{"formula": "SnReSe4 (tin rhenium selenide)", "sg": "C2/m, monoclinic", "xc": "rVV10", "D(E) averaged from about 0.2 eV below to about 0.2 eV above E_F [states/eV per atom]": 0.614, "spin polarisation of the electronic states near the Fermi level [%]": 32.71, "largest on-site spin moment [μ_B]": 0.951}
{"formula": "YIn2AlSb4", "sg": "I4/mmm", "xc": "LAK", "D(E) averaged from about 0.2 eV below to about 0.2 eV above E_F [states/eV per atom]": 0.484}
{"formula": "intermetallic MnCuZn6", "sg": "P4/mmm, tetragonal", "case": "biaxial ε_∥ = +2%, (001) plane", "xc": "OFR2", "D(E) averaged from about 0.2 eV below to about 0.2 eV above E_F [states/eV per atom]": 0.316, "spin polarisation of the electronic states near the Fermi level [%]": -20.14, "largest on-site spin moment [μ_B]": 3.181}
{"formula": "intermetallic Ag7Cu", "sg": "I4/mmm, tetragonal", "xc": "HSE06 hybrid DFT", "remark": "doubtful", "D(E) averaged from about 0.2 eV below to about 0.2 eV above E_F [states/eV per atom]": 0.225}
{"formula": "KAc2OsSe6 (potassium actinium osmium selenide)", "sg": "Fm-3m, cubic", "xc": "r2SCAN+SOC", "D(E) averaged from about 0.2 eV below to about 0.2 eV above E_F [states/eV per atom]": 0.393, "largest on-site spin moment [μ_B]": 1.705, "maximum magnitude of the site-projected orbital moment [μ_B]": 0.116}
{"formula": "intermetallic NbAuMg", "sg": "P6_3/mmc, hexagonal", "xc": "DFT (PBEsol)", "D(E) averaged from about 0.2 eV below to about 0.2 eV above E_F [states/eV per atom]": 0.834, "VRH shear modulus G [GPa]": 38.51, "aggregate Young's modulus Y (VRH) [GPa]": 105.2, "elastic stiffness coefficient c11 [GPa]": 196.1, "elastic stiffness coefficient c12 [GPa]": 106.4, "elastic stiffness coefficient c13 [GPa]": 78.09}
{"formula": "CoAl2", "sg": "I4/mmm", "xc": "mTASK", "remark": "doubtful: a missing or small moment may come from starting with too little spin, or none", "D(E) averaged from about 0.2 eV below to about 0.2 eV above E_F [states/eV per atom]": 0.457, "average band velocity magnitude at E_F [10⁵ m/s]": 3.340}
{"formula": "Pb2RuTaO6", "sg": "P4/mmm", "xc": "r2SCAN+SOC", "D(E) averaged from about 0.2 eV below to about 0.2 eV above E_F [states/eV per atom]": 0.213, "largest on-site spin moment [μ_B]": 0.767, "maximum magnitude of the site-projected orbital moment [μ_B]": 0.034}
{"formula": "GaNb2C MAX phase", "sg": "P6_3/mmc, hexagonal", "case": "-1% uniaxial strain parallel to [0001]", "xc": "DFT-LDA", "D(E) averaged from about 0.2 eV below to about 0.2 eV above E_F [states/eV per atom]": 0.439}
{"formula": "intermetallic Rh8Fe", "sg": "I4/mmm, tetragonal", "xc": "WC", "D(E) averaged from about 0.2 eV below to about 0.2 eV above E_F [states/eV per atom]": 1.267, "spin polarisation of the electronic states near the Fermi level [%]": 18.47, "largest on-site spin moment [μ_B]": 2.681}
{"formula": "intermetallic WRu2Ni3Al4", "sg": "P4mm, tetragonal", "xc": "r2SCAN meta-GGA", "D(E) averaged from about 0.2 eV below to about 0.2 eV above E_F [states/eV per atom]": 0.586}
{"formula": "Nb2Al", "sg": "I4/mmm", "xc": "rev-vdW-DF2", "D(E) averaged from about 0.2 eV below to about 0.2 eV above E_F [states/eV per atom]": 1.057, "average band velocity magnitude at E_F [10⁵ m/s]": 2.865}
{"formula": "Pb2SnZnTe4 (lead tin zinc telluride)", "sg": "P4/mmm, tetragonal", "case": "8 GPa", "xc": "DFT (PBEsol)", "D(E) averaged from about 0.2 eV below to about 0.2 eV above E_F [states/eV per atom]": 0.221}
{"formula": "PtZrSe2Te2", "sg": "Cm, monoclinic", "xc": "DFT-LDA", "D(E) averaged from about 0.2 eV below to about 0.2 eV above E_F [states/eV per atom]": 0.247}
{"formula": "W5Ni4", "sg": "I4/mmm", "xc": "DFT (PBEsol)", "D(E) averaged from about 0.2 eV below to about 0.2 eV above E_F [states/eV per atom]": 0.768}
{"formula": "ε-Ti2N", "sg": "P4_2/mnm, tetragonal", "case": "-4.5% uniaxial strain parallel to [001]", "xc": "r2SCAN+D3(BJ)", "D(E) averaged from about 0.2 eV below to about 0.2 eV above E_F [states/eV per atom]": 0.437, "E(ε) − E(0) [meV atom⁻¹]": 36.54, "axial stress under uniaxial loading (tensile positive) [GPa]": -22.09}
{"formula": "MgLa3Ru", "sg": "Pm-3m", "xc": "DFT (PBEsol)", "D(E) averaged from about 0.2 eV below to about 0.2 eV above E_F [states/eV per atom]": 0.966}
{"formula": "intermetallic PdTl6", "sg": "P4/mmm, tetragonal", "xc": "TPSS", "D(E) averaged from about 0.2 eV below to about 0.2 eV above E_F [states/eV per atom]": 0.551}
{"formula": "intermetallic VRh3", "sg": "Pm-3m, cubic", "case": "+1.6% equibiaxial strain in (001), other strain components zero", "xc": "MS-PBEl", "remark": "doubtful: the average over energy may be far from the value at the Fermi level itself, and can even change the other way", "D(E) averaged from about 0.2 eV below to about 0.2 eV above E_F [states/eV per atom]": 0.533}
{"formula": "PdCoNiAuIn6", "sg": "Pm", "case": "+3% biaxial strain in the (001) plane", "xc": "TM", "D(E) averaged from about 0.2 eV below to about 0.2 eV above E_F [states/eV per atom]": 0.360}
{"formula": "intermetallic Co4Ga3Sn", "sg": "R-3m, rhombohedral", "xc": "HSE06 hybrid DFT", "D(E) averaged from about 0.2 eV below to about 0.2 eV above E_F [states/eV per atom]": 0.338, "spin polarisation of the electronic states near the Fermi level [%]": -28.90, "largest on-site spin moment [μ_B]": 1.167}
{"formula": "NaZnSb (sodium zinc antimonide)", "sg": "P4/nmm, tetragonal", "case": "biaxial ε_∥ = +3%, (001) plane", "xc": "rSCAN", "D(E) averaged from about 0.2 eV below to about 0.2 eV above E_F [states/eV per atom]": 0.122}
{"formula": "Fe6AlGe", "sg": "P-6m2", "case": "no spin", "xc": "WC", "D(E) averaged from about 0.2 eV below to about 0.2 eV above E_F [states/eV per atom]": 2.403}
{"formula": "NiPt2Cu3", "sg": "Pmmm", "xc": "PBEsol+SOC", "D(E) averaged from about 0.2 eV below to about 0.2 eV above E_F [states/eV per atom]": 0.875, "largest on-site spin moment [μ_B]": 0.548, "maximum magnitude of the site-projected orbital moment [μ_B]": 0.058}